Calculated properties

beta-NaFeO2-type MgN2Si, (100) facet, 8.0 Å film by PBE → E_vac − E_CBM 2.68 eV
MgZn3O4 in Amm2, (010) surface, 11.9 Å film by LDA → E_vac − E_CBM 6.05 eV
In2Al3GaSe4S2, sheet by PBEsol (remark: doubtful) → E_vac − E_CBM 3.94 eV
alpha-SnS in Pnma, (110) surface, 5.7 Å film by rev-vdW-DF2 → E_vac − E_CBM 4.52 eV [experiment: SnS (Pnma): electron affinity = 3.65 eV (single crystal, 300 K, XPS and IPES)]
ordered Ge0.25Si0.75 in Pmn21, No. 31, (010) facet, 7.8 Å film, hydrogen-capped by r2SCAN → E_vac − E_CBM 3.48 eV
AsGeMgP in R3m, No. 160, (11-20) facet, 4.0 Å film by PBE+D3 → E_vac − E_CBM 4.35 eV
trigonal Te, (0001) facet, 11.9 Å film by PBEsol+D3 → E_vac − E_CBM 5.04 eV [experiment: Te (P3121): electron affinity = 4.6 eV]
Lu4OS5 in C2, No. 5, (100) facet, 4.9 Å film by r2SCAN → E_vac − E_CBM 3.01 eV
CdI2-type HfS2, two-dimensional structure, 3 layers by rVV10 → E_vac − E_CBM 5.27 eV
InN5Sc2Y2 in I4mm, No. 107, (110) facet, 7.0 Å film by PBEsol → E_vac − E_CBM 2.59 eV
GeO4Zr in Cmmm, No. 65, (100) facet, 9.8 Å film by PBE → E_vac − E_CBM 6.86 eV
AsBrMo, S incorporated on the Br sublattice (S_{Br}) in a sheet, 1 in 12 by HSEsol (remark: doubtful) → E_vac − E_CBM 5.95 eV